Computed values

a (110)-oriented W₇Tc₈ surface (Fm3̄m, cubic) (alternative termination) was studied in r²SCAN+rVV10 (remark: perhaps lowered by a distortion), where its γ_surf equals 2.5 J m-2.
CsPt2Sn (R-3m) was studied in GGA-PBE, where its magnetization M equals 0.0 Bohr magnetons per atom.
Within HSE06 level and multiphonon plus radiative capture, with detailed balance, the Be–P center in Al₈Ga₂₇In₁N₃₆ is found to have a DLTS peak temperature T_m of 583 K.
Re₂Pd₂Ag (P3̄m1, trigonal) was studied in r²SCAN, where its magnetization M equals 0.0 Bohr magnetons per atom.
Within r²SCAN, an O interstitial in Ba₅Nb₂O₁₀ (C2, monoclinic) is found to have an O–host binding energy for a single guest atom of 0.75 eV, a partial atomic volume of a single added O atom of 6.1 Å^3 and a change in total magnetization of the cell upon insertion of one O atom of 0.00 μB.
Within r²SCAN+rVV10, CsCaSb (P4/nmm) is found to have a calculated density of 3.83 g/cm3, an energy above the lowest-energy combination of other phases of -97 meV per atom and a cohesive energy per atom of 2.96 eV per atom.
a (100)-oriented B2 YIn surface was studied in r²SCAN, where its γ_surf equals 1.2 J m-2.
BaCu₄Se₃ (Cmcm, orthorhombic) (element: Cu, temperature: 600, vacancies: 0) was studied in PET-MAD corrected by r²SCAN, by classical dynamics, where its log₁₀ of the 600 K Cu self-diffusivity D* (defect-free lattice, may be an upper limit) equals -6.18 log₁₀ of cm²/s.
Within r²SCAN, TiGeAs (P4/nmm, tetragonal) is found to have a formation enthalpy of -0.6 eV per atom.
Within r²SCAN, a neutral N monovacancy in Ta₂N₃ (P4̄m2, tetragonal) is found to have a total magnetic moment difference (cell with one vacancy minus perfect cell) of 0.00 μB.
YPI (C2/m, monoclinic) was studied in r²SCAN+rVV10, where its volume per atom equals 31 Å3/atom.
a (111)-oriented C15 NaPt₂ surface was studied in GGA-PBE, where its E_vac − E_F equals 3.5 eV.